## C2SiTi (space group P3m1)
PET-OMat-S (machine-learned potential) results
formation energy from the elements: -0.12 eV atom⁻¹

## As2O7Zn2 (space group C2/m), +2% uniaxial strain along [010]
PBE+D3 results
computed smallest direct gap: 2.505 eV

## ordered CdSe0.25Te0.75 (space group R3m), +1% biaxial strain in the (10-10) plane
GGA-PBEsol results
strain along the (10-10) plane normal: -1.022 %

## ordered SnCdSe1.5Te0.5 (space group Pmmm), +1.5% biaxial strain in the (001) plane
GGA-PBE results
a: 4.312 angstrom
unit-cell edge length b: 6.024 angstrom
c-axis length: 8.437 angstrom
calculated density: 6.265 g/cm^3
mean nearest-neighbour distance: 2.964 angstrom
shortest bond length from Sn to its first coordination sphere: 2.931 angstrom